First-principles data

When AlH3(N(CH3)3) adsorbed on Ru(0001) precovered with 3.1 Me-amd per nm² (1.59 nm² cell, Me-amd: N,N'-dimethylacetamidinate) is calculated with rev-vdW-DF2, the d(Al_ads–Ru_surf), shortest is 2.44 Å, the d(H_ads–Ru_surf), shortest is 1.71 Å, the Al-N bond length of the adsorbed species is 2.10 Å, the maximum C-N bond length within the adsorbate is 1.49 Å and the maximum Al-H bond length within the adsorbate is 1.84 Å.